First-principles data

Ga₂AlPAs₂ (112̄0) surface in P3m1, 4.0 Å film | DFT (PBE) | mean distance to the nearest neighbour 2.370 Å | distance between the film's outermost nuclei 2.584 Å | shortest distance between two atoms 2.307 Å
TaWMo in P3m1 | DFT (PBEsol) | density of states within about 0.2 eV of the Fermi level 0.476 states/eV per atom | mean Fermi velocity 7.187 10⁵ m/s